DFT results

Sn2 Zr3 [P4/mbm] was studied in DFT-r2SCAN, where its mean Bader charge (Zr) equals 1.05 e and its mean Bader charge (Sn) equals -1.57 e.